Calculated properties

According to rev-vdW-DF2//r²SCAN+rVV10, the reaction Al* + F* + NH3(g) → Al(NH2)* + HF(g) at the added Al atom (originally bonded to 5 F) on α-AlF3(01-12) with one added AlF3 unit (1.92 nm² cell) (remark: not checked against measurements) has a ΔE<sub>uptake</sub> of the ligand of 0.29 eV.
According to ωB97X-D3(BJ), the gas-phase abstraction pathway from Ta(CH<sub>3</sub>)<sub>3</sub>Cl<sub>2</sub> + Cl to Ta(CH<sub>2</sub>)(CH<sub>3</sub>)<sub>2</sub>Cl<sub>2</sub> + HCl has a 298 K reaction entropy at 1 bar of 38.4 J/(mol K) and a ΔZPE_rxn of -16.7 kJ/mol.
At the HSE06 level, a near-interfacial O vacancy in the am-Al<sub>2</sub>O<sub>3</sub>/ZnO(11-20) heterostructure (5.3 Å into the amorphous Al2O3 from interface 1, total charge 0, reaction: the O vacancy + H2 → 2 H on its cations) (remark: one path at one site in one model; not checked against measurements) shows a forward activation energy of 0.76 eV, an activation energy of the reverse reaction of 1.80 eV and an energy of the final state relative to the initial state of -1.04 eV.
According to DD-PBE0 on HSE06 geometries, a complex of a carbon substitutional on oxygen and a nitrogen substitutional on oxygen in ferroelectric orthorhombic hafnium oxide (charge 0, spin 1/2, on the O site with 4 Hf at a mean 2.18 Å and the O site with 4 Hf at a mean 2.18 Å, about C1 symmetry, nucleus: Hf with 6 O at 2.03 to 2.38 Å and 1 C at 2.57 Å, 2.57 Å from the atom with the most spin) (remark: the electron may be partly the host's own) has a N↑ − N↓ in the atom's Voronoi cell of 0.048 electrons.
At the transition-state theory on HSE06//r²SCAN+rVV10 with r²SCAN+rVV10's prefactor level, a single Pt atom adsorbed on monolayer 1T-SnS<sub>2</sub> (remark: the same calculation in r2SCAN+rVV10 missed its lab check on barriers) shows a hopping rate per path in the easiest direction at 25 °C of 1.5e-18 s⁻¹, a hopping rate per path in the easiest direction at 100 °C of 2.1e-12 s⁻¹, a hopping rate per path in the easiest direction at 250 °C of 2.2e-05 s⁻¹ and a hopping rate per path in the easiest direction at 400 °C of 0.17 s⁻¹.
According to rev-vdW-DF2, the band of the scissor of NH2 bonded to Si (6 modes per cell) at the reacting site before the step N-H* + HfCl4 → N-HfCl3* + HCl on β-Si<sub>3</sub>N<sub>4</sub>(10-10) functionalized with NH<sub>2</sub> at 4.5/nm² and NH at 4.5/nm² (1.3 nm² cell) (remark: such values missed their lab check in r2SCAN+rVV10) has a mean harmonic wavenumber weighted by IR intensity of 1538 cm^-1.
According to HSE06 on r²SCAN+rVV10 geometries, V-substituted 2H-MoS<sub>2</sub> (P63/mmc, 3.12% of Mo replaced, N_V = 5.8×10²⁰ cm⁻³) (bulk layered crystal, periodic array of neutral dopants, at the undoped r2SCAN+rVV10 lattice, no spin-orbit coupling) (remark: this method missed its lab check) has a m<sub>opt</sub> (pristine host, rigid-band model, equal hole density) of 0.790 mₑ and an unscreened plasma energy E<sub>p</sub> for an equal density of holes in the frozen band structure of the undoped crystal of 1.00 eV.
At the HSE06 level, a complex of an arsenic substitutional on germanium and an oxygen vacancy in argutite (germanium dioxide) (charge 0, spin 1/2, about Cs symmetry, nucleus: As with 5 O at 1.90 to 2.00 Å, part of the defect, 2.79 Å from the atom with the most spin) (remark: this charge is never the stable one; the isotropic part lacks core polarization; in a test radical the isotropic part was over 25% off the all-electron value) shows a ⁷⁵As hyperfine principal component A<sub>1</sub> (ordered by increasing magnitude) of 2240 MHz, a ⁷⁵As hyperfine principal component A<sub>2</sub> (ordered by magnitude) of 2265 MHz and a largest-magnitude principal value of the ⁷⁵As hyperfine tensor of 2271 MHz.
According to r²SCAN+rVV10 on rescaled rev-vdW-DF2 geometries, N diffusion into the Al-terminated NiAl(100) surface (the most weakly bound atom of an adsorbed layer of 4.5 N atoms/nm² (3 per cell), with the others left on the surface, from its most stable site on the surface to that up to 2.15 Å deep) (remark: not checked against measurements) has an overall energy barrier without zero-point correction of 2.12 eV.
At the PBEsol on r²SCAN+rVV10 geometries level, a metal-ferroelectric-metal stack of (111)-oriented Pca2_1 Hf<sub>0.5</sub>Zr<sub>0.5</sub>O<sub>2</sub> and Ir(111) electrodes at zero bias (6 cation planes thick, ordered alloy, fcc Ir strained to fit the film, abrupt single-domain model, polarization counted from cubic fluorite, with 1/2 O removed and 1/2 F added for each outermost cation at its top interface, polarized toward the top interface) (remark: not checked against measurements; includes any change in the interface's reconstruction) shows an energy change from the stoichiometric interface (relative to O2 and F2 at 0 K, uncorrected) of -0.47 eV per O replaced.
According to LDA, the polar Pca2₁ phase of HfO<sub>2</sub> with 6.25 cat.% La and compensating vacancies on 1.56% of O sites ((111) film at -1% biaxial strain, one quasi-random Hf30La2O63 cell, uniform polarization reversal with oxygen crossing the cation planes, through Pbcm) (remark: not checked against measurements) has a ΔE<sub>sw</sub> (switching barrier) of 146.0 meV per formula unit, a ΔE(reversed − initial), same dopant site occupancy of 7.9 meV per formula unit and a half the switched polarization along c of 65.2 μC cm⁻².
According to RPBE at r²SCAN's lattice, a complex of a nitrogen substitutional on oxygen and a nitrogen substitutional on oxygen in anatase titanium dioxide (charge +4, C2 symmetry) has a nitrogen–nitrogen bond distance in the defect centre of 1.120 Å.